DFT results

Crystal & Space group & Theory & Remark & Calculated minimum direct band gap [eV] \\
\hline
K3TmY2S6 & C2/m & HSE06 & 4f levels left out & 3.72 \\